Simulation summary

(10$\bar{1}$0)-oriented CaAl$_{12}$Si$_{4}$O$_{27}$ surface (P$\bar{3}$, no. 147), O-terminated, with AlO, O and O beneath, from the bulk band edges | r²SCAN | valence band maximum below the vacuum level: 8.13 eV
(110)-oriented HgCd$_{2}$S$_{3}$ surface (Cmc2$_{1}$, no. 36), HgCdS$_{2}$-terminated, with Cd$_{2}$S$_{2}$ beneath, from the bulk band edges | r²SCAN+rVV10 | valence band maximum below the vacuum level: 6.03 eV
layered perovskite Sr$_{2}$TiO$_{4}$, H interstitial, in the growth that favours it most | r²SCAN with HSE06 band edges (remark: further charges may be stable) | defect formation energy ΔH$_{D}$,q (q = +1, E$_{F}$ = E$_{V}$): -1.65 eV | defect formation energy ΔH$_{D}$,q (q = -1, E$_{F}$ = E$_{V}$): 5.18 eV
Ti3CO3 (P21/m), (100) surface, ending in TiO2 over Ti | r²SCAN | surface energy γ: 1.28 J/m2